Q: What does rev-vdW-DF2 give for the reaction TiCl4* + Si* → TiCl3* + SiCl* on Si-terminated C49-TiSi2(021) (axes a < c < b) (remark: this method missed its lab check; the barrier may be too low, as DFT didn't follow the whole path; DFT didn't follow the whole path)?
A: The activation barrier from the separately adsorbed reactants is 0.27 eV.

Task: estimate the RPBE//rev-vdW-DF2 result for the reaction CH2CH* + O* → C2H2* + OH* on Rh(111) (remark: a lower path, on which other bonds change too, may exist).
Answer: activation barrier from the separately adsorbed reactants 1.24 eV

Task: estimate the RPBE//rev-vdW-DF2 result for the reaction RuCl2(CO)3* + Si(CH3)3* → RuCl(CO)3* + SiCl(CH3)3* on Ru(0001) (remark: an earlier saddle may be higher).
Answer: activation barrier from the separately adsorbed reactants 1.55 eV

Task: estimate the rev-vdW-DF2 result for the adsorbate reaction HI* + Br* ⟶ HBr* + I* on the (110) surface of molybdenum (remark: this method missed its lab check).
Answer: activation barrier from the separately adsorbed reactants 0.19 eV

Q: What does r2SCAN+rVV10//rev-vdW-DF2 give for CH3OH* + Cl* -> CH3O* + HCl* on Ni (111) (remark: the same calculation in rev-vdW-DF2 missed its lab check)?
A: The activation barrier from the separately adsorbed reactants is 1.23 eV.

Task: estimate the r2SCAN+rVV10//rev-vdW-DF2 result for IrF6* + H* -> IrF5* + HF* on Ir (111) (remark: the same calculation in rev-vdW-DF2 missed its lab check; the saddle is only one stage's, and another may be higher; DFT didn't follow the whole path).
Answer: activation barrier from the separately adsorbed reactants 1.02 eV

Q: What does optB88-vdW//rev-vdW-DF2 give for CH3N(CH2)CHC(CH2)O* + O* -> CH2N(CH2)CHC(CH2)O* + OH* on Cu (111) (remark: the same calculation in rev-vdW-DF2 missed its lab check)?
A: The activation barrier from the separately adsorbed reactants is 0.58 eV.

Q: What does RPBE//rev-vdW-DF2 give for the reaction Co(tmeda)Cl2* + Si* → Co(tmeda)Cl* + SiCl* on Si-terminated CoSi2(111) (tmeda: tetramethylethylenediamine) (remark: only an estimate, as no saddle converged)?
A: The activation barrier from the separately adsorbed reactants is 0.64 eV.

Q: What does r2SCAN+rVV10//rev-vdW-DF2 give for the surface reaction Hf(NH2)Cl3(ads) + H(ads) → Hf(NH2)Cl2(ads) + HCl(ads) on Hf/N-terminated HfN(100) (remark: the same calculation in rev-vdW-DF2 missed its lab check; the program warned about an electronic state; freeing the products takes more than this barrier; a much lower path may exist; probably too high; only an estimate, as no saddle converged; a reactant or product has no intact minimum)?
A: The activation barrier from the separately adsorbed reactants is 3.34 eV.

Task: estimate the rev-vdW-DF2 result for O* + NH2* → OH* + NH* on Al-terminated Al3Ti(110) (remark: this method missed its lab check).
Answer: activation barrier from the separately adsorbed reactants 0.83 eV

Task: estimate the RPBE//rev-vdW-DF2 result for the reaction RhCl* + H* → Rh* + HCl* on Al/Rh-terminated RhAl(110).
Answer: activation barrier from the separately adsorbed reactants 1.12 eV

Task: estimate the RPBE//rev-vdW-DF2 result for WO2(CH3)Cl* + H* -> WO2Cl* + CH4* on W (110) (remark: the saddle is only one stage's, and another may be higher; DFT didn't follow the whole path).
Answer: activation barrier from the separately adsorbed reactants 1.67 eV

Q: What does optB88-vdW//rev-vdW-DF2 give for the reaction Ti(N(CH3)2)2Cl2* + Al* → Ti(N(CH3)2)2Cl* + AlCl* on Al-terminated γ-TiAl(110) (remark: the same calculation in rev-vdW-DF2 missed its lab check)?
A: The activation barrier from the separately adsorbed reactants is 0.44 eV.

Task: estimate the r2SCAN+rVV10//rev-vdW-DF2 result for WCl5(a) + H(a) → WCl4(a) + HCl(a) on tetragonal WSi2(112) (Si-terminated) (remark: the same calculation in rev-vdW-DF2 missed its lab check; close to its periodic image, so may depend on the cell's size; only an estimate, as no saddle converged; a reactant or product has no intact minimum).
Answer: activation barrier from the separately adsorbed reactants 2.51 eV

Q: What does rev-vdW-DF2 give for the Langmuir–Hinshelwood step MoI2* + H* → MoI* + HI* on the Si-terminated (10-11) plane of hexagonal-phase MoSi2 (remark: this method missed its lab check; the saddle is only one stage's, and another may be higher; DFT didn't follow the whole path)?
A: The activation barrier from the separately adsorbed reactants is 1.53 eV.

Task: estimate the RPBE//rev-vdW-DF2 result for the reaction MoO(NH2)Cl* + H* → MoO(NH2)* + HCl* on Mo/N-terminated β-Mo2N(001) (remark: only an estimate, as no saddle converged).
Answer: activation barrier from the separately adsorbed reactants 3.30 eV

Task: estimate the RPBE//rev-vdW-DF2 result for the reaction of adsorbed Co(CH2CHCH2) with adsorbed H to give adsorbed Co and adsorbed CH3CHCH2 on the Co/Si-terminated (100) surface of CoSi (remark: the saddle is only one stage's, and another may be higher; DFT didn't follow the whole path; the saddle is mainly another motion than the bond's breaking).
Answer: activation barrier from the separately adsorbed reactants 0.78 eV

Task: estimate the RPBE//rev-vdW-DF2 result for the reaction of adsorbed Ta(NH)I with adsorbed H to form adsorbed Ta(NH) and HI on the N-terminated (10-11) surface of ε-TaN (remark: only an estimate, as no saddle converged; the top lies below the separated reactants or products).
Answer: activation barrier from the separately adsorbed reactants 2.63 eV

Q: What does optB88-vdW//rev-vdW-DF2 give for the reaction Ni(iPr-amd)2* + H* → Ni(iPr-amd)* + HiPr-amd* on Ni/Si-terminated NiSi(111) (HiPr-amd: N,N'-diisopropylacetamidine, iPr-amd: N,N'-diisopropylacetamidinate) (remark: the same calculation in rev-vdW-DF2 missed its lab check; the path may rise further; the barrier may be far too high, as the path may not begin at the reactant's lowest pose; only an estimate, as no saddle converged)?
A: The activation barrier from the separately adsorbed reactants is 1.99 eV.